DFT results

## Al2YbGe2 (P-3m1, trigonal)
r2SCAN meta-GGA results
R(450 nm): 47 %
R(550 nm): 41 %
R(633 nm): 41 %
R(650 nm): 41 %

## La6As2P3Te (C2/m, monoclinic)
r2SCAN+rVV10 results
R(450 nm): 32 %
R(550 nm): 31 %
R(633 nm): 33 %
R(650 nm): 33 %

## AlIn2Au4Sr (R-3m, rhombohedral)
r2SCAN meta-GGA results
R(450 nm): 73 %
R(550 nm): 68 %
R(633 nm): 69 %
R(650 nm): 69 %

## La4GeAsS2 (P2/m, monoclinic)
r2SCAN+rVV10 results
R(450 nm): 30 %
R(550 nm): 27 %
R(633 nm): 27 %
R(650 nm): 28 %

## Hf2Co3Ga (P63/mmc)
r2SCAN meta-GGA results
R(450 nm): 59 %
R(550 nm): 56 %
R(633 nm): 56 %
R(650 nm): 57 %

## Al4GaAg2 (R-3m, rhombohedral)
r2SCAN meta-GGA results
R(450 nm): 79 %
R(550 nm): 77 %
R(633 nm): 80 %
R(650 nm): 81 %

## VFeRh4Zn2 (P4/mmm)
r2SCAN meta-GGA results
R(450 nm): 65 %
R(550 nm): 61 %
R(633 nm): 61 %
R(650 nm): 61 %

## AlCo2Sc (P4/mmm, tetragonal)
r2SCAN meta-GGA results
R(450 nm): 46 %
R(550 nm): 53 %
R(633 nm): 52 %
R(650 nm): 52 %

## MoZn (I4/mmm)
r2SCAN meta-GGA results
R(450 nm): 53 %
R(550 nm): 55 %
R(633 nm): 54 %
R(650 nm): 55 %

## AuPd9Nb2 (P4/mmm, tetragonal)
r2SCAN meta-GGA results
R(450 nm): 61 %
R(550 nm): 65 %
R(633 nm): 65 %
R(650 nm): 65 %

## Al10Ru2Hf (Cmcm, orthorhombic)
r2SCAN meta-GGA results
R(450 nm): 54 %
R(550 nm): 54 %
R(633 nm): 55 %
R(650 nm): 55 %

## Sc2Zr3 (R-3m)
r2SCAN meta-GGA results
R(450 nm): 49 %
R(550 nm): 52 %
R(633 nm): 57 %
R(650 nm): 57 %

## GaInLaCa (F-43m, cubic)
r2SCAN meta-GGA results
R(450 nm): 67 %
R(550 nm): 69 %
R(633 nm): 62 %
R(650 nm): 60 %

## GaRhCa2 (R3m, rhombohedral)
r2SCAN+rVV10 results
R(450 nm): 55 %
R(550 nm): 47 %
R(633 nm): 51 %
R(650 nm): 49 %

## Pd2AgSe4 (Fd-3m, cubic)
r2SCAN meta-GGA results
R(450 nm): 52 %
R(550 nm): 48 %
R(633 nm): 53 %
R(650 nm): 52 %

## PdRh3Ca2As4 (P-4m2, tetragonal)
r2SCAN meta-GGA results
R(450 nm): 38 %
R(550 nm): 46 %
R(633 nm): 52 %
R(650 nm): 56 %